Task: estimate the HSE06 on r2SCAN geometries result for a Ga atom (bonded to 4 O; 2.72 Å from the defect) at interstitial H (charge -1; as H on metal; nearest metals Ga at 1.8 Å, Zn at 1.8 Å, Zn at 2.0 Å, Ga at 2.7 Å and In at 3.5 Å) in amorphous InGaZnO4 generated with a cooling rate of 270 K/ps (remark: such values missed their lab check; a learned potential made the glass; usually not the lowest form at this charge).
Answer: ⁷¹Ga QCC (C_Q) 23.5 MHz

Task: estimate the LAK on r2SCAN geometries result for a Ga atom (bonded to 5 O; 3.58 Å from the defect) at interstitial H (charge -1; as a hydroxyl; nearest metals Ga at 2.3 Å, Ga at 2.5 Å, Ga at 2.6 Å, Ga at 2.9 Å and Ga at 3.2 Å) in amorphous Ga2O3 (remark: such values missed their lab check; a learned potential made the glass; metals trap two of the electrons, and in HSE06 such forms are almost never as stable as charge +1; includes a lasting rearrangement of the glass).
Answer: ⁷¹Ga QCC (C_Q) -6.0 MHz

Task: estimate the LAK on r2SCAN geometries result for a Ga atom (bonded to 5 O; 3.54 Å from the defect) at an O vacancy holding one H (charge -1; as H on metal; the missing O was bonded to 2 Ga and 1 Zn; nearest metals Ga at 1.3 Å, Ga at 2.0 Å, Zn at 2.1 Å, Ga at 3.1 Å and Ga at 3.3 Å) in Ga-Zn-O in the amorphous phase (Ga:Zn at. ratio 2:1) (remark: such values missed their lab check; a learned potential made the glass; metals trap two of the electrons, and in HSE06 such forms are almost never as stable as charge +1).
Answer: ⁷¹Ga QCC (C_Q) -6.3 MHz

Task: estimate the DFT (r2SCAN) result for a Ga atom (bonded to 4 O; 2.25 Å from the defect) at interstitial H (charge -1; as a hydroxyl; nearest metals Ga at 2.3 Å, Zn at 2.4 Å, Zn at 2.5 Å, Ga at 2.6 Å and In at 2.8 Å) in amorphous In-Ga-Zn-O (In:Ga:Zn = 1:1:2) (remark: such values missed their lab check; a learned potential made the glass; metals trap two of the electrons, and in HSE06 such forms are almost never as stable as charge +1; includes a lasting rearrangement of the glass).
Answer: ⁷¹Ga QCC (C_Q) -17.4 MHz and quadrupolar asymmetry parameter η_Q 0.87